Computed values

α-quartz SiO2 (P3221), Al on Si's site, net spin 1 μB at charge 0 and 0 μB at charge -1 by DD-r2SCAN -> transition level above valence band (0/-1) 3.06 eV, transition level below conduction band (0/-1) 7.52 eV
a-InGaZnO4 model prepared by cooling at 3 K/ps, Ga atom (neighbours O at 1.84, 1.85, 1.85 and 1.88 Å; nearest metal Zn at 2.92 Å; 2.62 Å from the defect) at interstitial H (charge 0; as H on metal; nearest metals Zn at 1.7 Å, Ga at 2.1 Å, Ga at 2.6 Å, In at 2.9 Å and In at 3.3 Å) by LAK on r2SCAN geometries (remark: a learned potential made the glass; the structure isn't a minimum in HSE06; the isotropic part lacks core polarization; this form is never the stable one in HSE06) -> isotropic ⁶⁹Ga hyperfine coupling -36.8 MHz, principal ⁶⁹Ga hyperfine value (smallest in size) -35.8 MHz, principal ⁶⁹Ga hyperfine value (middle in size) -37.1 MHz, principal ⁶⁹Ga hyperfine value (largest in size) -37.5 MHz